| Formula | Symmetry | Method | Result |
|---|---|---|---|
| Sn2VF8 | C2/m | r2SCAN+U+rVV10 shifted to the HSE06 gap | onset of direct absorption at 1 per μm 3.02 eV; calculated onset above band gap 0.25 eV; onset of direct absorption at 10 per μm 5.13 eV; direct absorption at 589 nm 0.00 per μm; efficiency of an ideal solar cell 0.5 μm thick by direct absorption 3.7 % |
| radium platinum oxide (Ra₂Pt₃O₈) | C2/m | r2SCAN | electron density of states mass 7.2 m_e; effective density of conduction states at 300 K 4.8e+20 per cm³; distance to the next conduction band 0.25 eV; hole mass 2.0 m_e; hole density of states mass 2.6 m_e; effective density of valence states at 300 K 1.1e+20 per cm³ |